Calculated properties

first transition structure for scission of the In-N bond of In(OH)F(H2O)-NHIn(OH)2(H2O), a molecular model of InN, by the F⁻ ion in water, 3 further explicit waters, etchant at 1 mol/L, a path on which the metal first binds the new group; at this point: In-F forms; B3LYP-D4/C-PCM; d(In–N) for the bond to the leaving group: 2.194 Å; magnitude of the imaginary vibrational frequency: 110 1/cm; d(In–F) of the forming bond: 2.747 Å; angle θ between the incipient bond and the bond to the leaving group (LG): 144 °
second transition state for In–N bond cleavage in In(OH)F(H2O)-NHIn(OH)2(H2O) (InN cluster model) by HF in aqueous solution, 3 further explicit waters, etchant at 1 mol/L, a path on which the metal first binds the new group; at this point: In-N breaks and H transfer; B3LYP-D4/C-PCM; d(In–N) for the bond to the leaving group: 2.996 Å; magnitude of the imaginary vibrational frequency: 144 1/cm